Computed values

BaB3C2N (space group Pmma) was studied in r2SCAN meta-GGA, where its calculated band-gap energy equals 0.00 eV.
Within HSE06 hybrid DFT, BiNiO2F (space group Cc) is found to have a calculated band-gap energy of 3.51 eV.
Within r2SCAN meta-GGA, Ca6Mg3Al (space group P2_1/m) is found to have a calculated band-gap energy of 0.00 eV.
Fe2Al5Ge3 (space group P1) was studied in r2SCAN meta-GGA, where its calculated band-gap energy equals 0.00 eV.
Within r²SCAN+rVV10, Bi4Sb2Se9 (space group P-3m1) (no spin) is found to have a calculated band-gap energy of 0.38 eV.
AlGe5Bi2 (space group R-3m) was studied in r²SCAN+rVV10, where its calculated band-gap energy equals 0.00 eV.
Within r²SCAN+rVV10, GeV2Se5 (space group P21/m) is found to have a calculated band-gap energy of 0.23 eV.
Within r2SCAN meta-GGA, CoNi2Cu2 (space group R-3m) is found to have a calculated band-gap energy of 0.00 eV.